Computed values

Compound	Space group	Case	Functional	Occupied surface-state energy referenced to the valence band top [eV]	Half the trace of the surface stress tensor (tensile positive) [N/m]
pseudocubic Si3P4	P-43m	(110) surface, ending in half a plane of SiP2 over P	DFT (r2SCAN)	0.20	1.9